crystal	symmetry	case	functional	result
Mn3Zn2Tl	P4/mmm	-	PET-OMat-S (machine-learned potential)	shear modulus (Hill average) 26.99 GPa; Young's modulus (Hill average) 70.86 GPa; elastic constant C11 72.46 GPa; elastic constant C12 57.37 GPa; elastic constant C13 56.20 GPa; elastic constant C33 85.58 GPa
BaCaRuO4	I4mm	-3% biaxial strain in the (001) plane, other dimensions held	PBEsol	computed band gap 0.00 eV